* NaCsSe in P4/nmm: r²SCAN+rVV10 ΔHf -1.0 eV atom⁻¹
* TaNbCr3Mn in No. 160: MACE-MPA-0 (machine-learned potential) lowest optical phonon frequency at Γ (imaginary shown as negative) 126.0 cm^-1
* zirconium diselenide, 2D sheet, +2.4% uniaxial strain along the shortest lattice vector, other dimensions fixed: GGA-PBE (remark: without LO-TO splitting) top zone-centre optical mode 243 cm^-1
* InAgO in No. 28, -1.6% uniaxial strain parallel to [010]: rev-vdW-DF2 cell volume per atom 19 Å³ per atom
* bct tin in No. 139: GGA-PBEsol θD from the mean sound velocity 150.8 K [experiment: Sn (phase not stated): Debye temperature 200 K (metallic tin)]
* orthorhombic barium titanate, (001)-plane biaxial strain: -2.4%, cell clamped out of plane: GGA-PBEsol mean nearest-neighbour distance 2.065 Å, shortest Ti–neighbor distance in the first coordination shell 1.881 Å, longest Ti–X distance (X = first-shell neighbor) 2.102 Å
* Zn2In3AlO8 in R-3m: GGA-PBEsol calculated min. direct gap 1.690 eV
* GeBi4Te7 in No. 164, -0.5% uniaxial strain parallel to [0001]: rev-vdW-DF2 calculated min. direct gap 0.408 eV [experiment: unstrained GeBi4Te7 (P-3m1): band gap 0.21 eV (electrical resistivity)]
* Li2Al2Se3Te in No. 5: GGA-PBE cell volume per atom 25 Å³ per atom
* Cd2ZnS3 in No. 119, +1% uniaxial strain parallel to [100]: r²SCAN cell volume per atom 23 Å³ per atom
* BST50 in No. 225, -1.5% equibiaxial strain in (001): LDA+U calculated band gap 2.2 eV [experiment: Ba0.5Sr0.5TiO3 (alloy, Pm-3m): optical gap 3.05 eV (film, spin-coated at 5500 rpm on Si(100), annealed 850 C, reflectance Tauc plot)]
* Sr2BiTaO6 in No. 38, +1% equibiaxial strain in (010): GGA-PBEsol unit-cell edge length a 8.255 Å, unit-cell edge length b 6.113 Å, cell length c 6.587 Å, ρ 6.605 g/cc, mean nearest-neighbour distance 2.083 Å, shortest Bi–neighbor distance in the first coordination shell 2.195 Å
* RhCu3Al8 in No. 5: r²SCAN D(E) averaged from about 0.4 eV below to about 0.4 eV above EF 0.337 states/eV per atom
* LaAgZn in P-6m2, +1% uniaxial strain along [11-20]: RPBE cell volume per atom 25 Å³ per atom
* hafnium nitride in No. 225, fixed TiN cell: GGA-PBE K0 587 GPa [experiment: unstrained HfN (rock salt, Fm-3m): bulk modulus 306 GPa]
* Ba2SnTiO6 in P4mm, +3% shear strain between [001] and [100]: GGA-PBEsol elastic strain energy 3.754 meV per atom, stress in shear 2.991 GPa
* CaFe2Si4O12 in No. 5: r²SCAN magnetic moment per atom 0.0 μB/atom
* Al5PAs4 in No. 160, -1% equibiaxial strain in (0001): revTPSS cell volume per atom 22 Å³ per atom
* LaScSi2O7 in C2: MACE-MPA-0+D3(BJ) (machine-learned potential) K0 136 GPa
* Sb3AlPAs3 in No. 6: GGA-PBE cell volume per atom 25 Å³ per atom
* cubic hafnium oxide in No. 225: LDA calculated min. direct gap 3.590 eV [experiment: HfO2 (phase not stated): smallest direct gap 5.9 eV]
* Ti2SnO6 in No. 5, -1% equibiaxial strain in (001): GLLB-SC calculated min. direct gap 6.298 eV
* ScBi2FeO6 in No. 146: GGA-PBEsol cell volume per atom 13 Å³ per atom
* GeScSbSe2Te2 in No. 119, +2.4% uniaxial strain parallel to [001]: GGA-PBE cell volume per atom 29 Å³ per atom